Q: What does r2SCAN+rVV10 give for the reaction SiH2Cl2 → SiH2Cl* + Cl* (dissociative adsorption) on adsorbate-free TiN(100) (1.16 nm² slab cell) (remark: its electronic state is in doubt)?
A: The Bader charge on the reacting Ti atom in the transition state is 1.86 e, the Bader charge on the reacting N atom in the transition state is -2.17 e, the Bader charge on the reacting Si atom in the transition state is 2.91 e and the Bader charge on the reacting Cl atom in the transition state is -0.75 e.

Task: estimate the RPBE on r2SCAN geometries result for interstitial Ir in Ta4N5 [I4/m] (remark: not checked against measurements).
Answer: solution energy of Ir relative to bulk Ir 4.44 eV

Task: estimate the RPBE//rev-vdW-DF2 result for SiH3SiH2 adsorbed on Co/Si-terminated CoSi(100) precovered with 1.9 (EtCp) per nm² (1.56 nm² cell) (remark: the same calculation in rev-vdW-DF2 missed its lab check on clean surfaces).
Answer: energy of formation from SiH₄(g) and H₂(g) -1.23 eV

Q: What does harmonic transition-state theory on rev-vdW-DF2 give for CH₃OH* dissociation to CH₂OH* + H* on O/Ir(111) with 9.7 O atoms/nm² (simulation cell of 1.03 nm² in the surface plane) (remark: this method missed its lab check on clean surfaces' barriers; the barrier may be too high, as the path starts above the reactants' lowest state; the layer rearranges into a higher form than its reference, and a lower one may exist; the search may have missed a lower arrangement of the layer)?
A: The decadic logarithm of the reactive sticking coefficient at 300 °C in the absence of blocking by the layer is -9.1.

Q: What does r2SCAN+rVV10 give for the reaction Zr* + 4 F* + 4 Sn(acac)2(g) → Zr vacancy + Zr(acac)4(g) + 4 SnF(acac)(g) at a top Zr atom (originally bonded to 6 F; already out on the surface, 6.4 Å from its lattice site) on fluorinated monoclinic ZrO₂(1̄11) surface at a F coverage of 18.0 nm⁻² (restructured surface, 1.33 nm² supercell) (remark: this method missed its lab check on which materials etch; the surface has many rebuilt forms, and lower ones may exist; the surface is metastable, as it has a lower form)?
A: The overall ΔE per removed atom is 1.69 eV.

Task: estimate the PBEsol on r2SCAN+rVV10 geometries result for rutile-type TiO₂ with 1 In and 1 V substituted on the Ti sublattice per 16-formula-unit cell (energetically most favorable arrangement found, stress-free monoclinic cell (Cm), referred to ideal rutile axes with a ≤ b) (remark: this method missed its lab check).
Answer: ε∞,aa 7.08, relative permittivity at optical frequencies for E ∥ b 7.08 and clamped-ion dielectric constant in the c direction 8.28

Q: What does r2SCAN-D4/SMD//B3LYP-D4 give for the aqueous cleavage of the Si-N bond of Si(OSiH3)2(NH2)-NHSiH3 (a cluster model of silicon oxynitride) by F⁻ with NH4⁺ (3 further explicit waters, etchant at 1 mol/L, its parts already together, associative path) (remark: this method missed its lab check; ωB97M-V's Si-N barriers are far below those from measured etch rates)?
A: The largest free energy barrier at 25 °C measured from the reactants or any preceding minimum is 38.9 kJ/mol and the log10 of the Eyring rate constant per bond (s⁻¹) at 25 °C and 1 M preassociated etchant is 6.0.

Q: What does rev-vdW-DF2 give for the band of the symmetric In-O stretch of OH bonded to three In (mixed with the In-O stretch of OH bonded to Hf and In; one mode per cell) at the reacting site after the step O-H* + HfCl4 → O-HfCl3* + HCl on hydroxylated bixbyite In₂O₃(111) surface with 3.4 bridging OH/nm² (lateral cell size 1.8 nm²) (remark: such values missed their lab check in r2SCAN+rVV10; noisy force constants; the product may have lower forms; less sure, as it couples to atoms that were held)?
A: The ν̃_harm is 386 cm^-1.